* ScAg<sub>8</sub>Zn<sub>2</sub> [C2/m, #12]: HSE06 DOS within ~0.4 eV of E<sub>F</sub> 0.245 states/eV per atom
* ScRhNiZn [F-43m, #216], neutral antisite Rh on the Sc sublattice, 32-atom cell: PBEsol DOS within ~0.4 eV of E<sub>F</sub> 0.521 states/eV per atom